Computed values

| formula | symmetry | case | functional | result |
|---|---|---|---|---|
| PbPuTe₂ | R3̄m, rhombohedral | - | r²SCAN+rVV10 | density 8.71 g/cm³; energy above competing phases 113 meV/atom; cohesive energy 3.87 eV/atom; states at Fermi level 0.30 per eV per atom |
| Mg₂Ga₂O₅ | P2₁/m, monoclinic | - | DFT-r2SCAN | volume 10 Å³/atom |
| VWCu₂ | F4̄3m, cubic | - | DFT-r2SCAN | volume 13 Å³/atom |
| K₃Na₂Sr₃Nb₄Mo₄O₂₄ | P4/mmm, tetragonal | - | DFT-r2SCAN | formation energy -2.6 eV/atom |
| MnFe₆Al₃ | P2₁/m, monoclinic | - | DFT-r2SCAN | magnetic moment 1.8 μB/atom |
| Fe₅Co₃Al₂₀ | Amm2, orthorhombic | (100) face | DFT-r2SCAN | surface energy 1.6 J/m2 |
| ScTi₂Mn | I4/mmm, tetragonal | - | DFT-r2SCAN | formation energy 0.0 eV/atom |
| TiV₂C | P4/nmm, tetragonal | (110) face | DFT-r2SCAN | surface energy 2.2 J/m2 |
| La2MgSnO6 | P21/c | - | DFT-HSE06 | volume 13 Å³/atom |
| MgZn₇Co₁₆S₃₂ | P4̄3m, cubic | - | DFT-r2SCAN | density 4.59 g/cm³; energy above competing phases 14 meV/atom; cohesive energy 3.91 eV/atom |
| Cr₂ZnGe | I4/mcm, tetragonal | - | DFT-r2SCAN | theoretical band gap 0.0 eV |
| Cu2GeO5 | Pnma | - | DFT-r2SCAN | volume 12 Å³/atom |
| BeTe | F-43m | - | r²SCAN+rVV10 | formation energy -0.5 eV/atom |
| Na4PdPtTe4 | Pmc21 | - | r²SCAN+rVV10 | magnetic moment 0.0 μB/atom |
| Tl₂MoO₆ | C2/c, monoclinic | - | DFT-r2SCAN | formation energy -1.3 eV/atom |
| K₄InTi₄SbTe₈ | P3m1, trigonal | double counting: fixed, kelvin: 600 | PBEsol+DMFT at 600 K with a fixed double counting, paramagnetic | paramagnet's gap by DMFT 0.0 eV; mass enhancement by DMFT 1.82; electronic heat capacity coefficient γ by DMFT, per formula unit 106.5 mJ/(mol K²); paramagnet's largest lasting local moment along one axis by DMFT 0.79 μB; largest instantaneous local moment along one axis by DMFT 1.69 μB |
| Cu₃Nb₂O₈ | P1̄, triclinic | - | r²SCAN+U | volume 12 Å³/atom |
| Tl₆Se₂S | P31m, trigonal | - | HSE06+D3 | theoretical least direct gap 1.34 eV; theoretical band gap with spin-orbit coupling 0.86 eV; density 8.93 g/cm³; energy above competing phases 10 meV/atom |
| RuSiO4 | P21 | - | DFT-r2SCAN | density 4.75 g/cm³; energy above competing phases 72 meV/atom; cohesive energy 5.76 eV/atom; states at Fermi level 0.12 per eV per atom |
| Cu3As2 | P2/m | - | r²SCAN+rVV10 | density 7.15 g/cm³; energy above competing phases 38 meV/atom; cohesive energy 3.67 eV/atom; states at Fermi level 0.24 per eV per atom |
| Y2Pt2Te5 | C2/m | - | r²SCAN+rVV10 | magnetic moment 0.0 μB/atom |
| AuIn₂GaO₅ | P6₃/mmc, hexagonal | - | DFT-r2SCAN | magnetic moment 0.0 μB/atom |
| spinel-type Fe₂AlO₄ | - | - | r²SCAN+U | volume 10 Å³/atom |
| Mg₅Au₄Al₁₁ | C2/m, monoclinic | - | DFT-r2SCAN | magnetic moment 0.0 μB/atom |
| TaCoB | P6̄2m, hexagonal | spin-restricted | DFT-r2SCAN | density 12.91 g/cm³; cohesive energy 6.85 eV/atom; states at Fermi level 0.88 per eV per atom |
| MnCo₂Ru₂B | P6₃/mmc, hexagonal | - | DFT-r2SCAN | shear modulus 107 GPa; Young's modulus 278 GPa |
| SiTeS₄ | P2₁/c, monoclinic | - | r²SCAN+rVV10 | formation energy -0.3 eV/atom |
| PmP2O6Br | Pbcm | - | r²SCAN+rVV10 | volume 15 Å³/atom |
| Nb₃CrMn₂Si₃ | Amm2, orthorhombic | double counting: fixed, bands: r2scan, kelvin: 600 | r²SCAN+DMFT at 600 K with a fixed double counting | magnetic ions' share of the states at the poorer edge of the gap by DMFT, taken as 0 if there is no gap or a wide band sets it 0.00 % |
| Mn2FeGe | I-4m2 | - | DFT-r2SCAN | bulk modulus 91 GPa |
| Ag₂SnTe₃ | Immm, orthorhombic | - | r²SCAN+rVV10 | bulk modulus 63 GPa |
| SbAs (antimony arsenide) | P2₁3, cubic | - | DFT-HSE06 | theoretical least direct gap 1.20 eV |